| compound | symmetry | case | method | remark | net spin magnetic moment per cell [μB] | maximum site-projected spin moment [μB] |
|---|---|---|---|---|---|---|
| Ge7Si5 | P3m1 | Bi substituting for Si (site 4 of 5), 1 in 15 | DFT (LDA) | doubtful | 0.000 | 0.000 |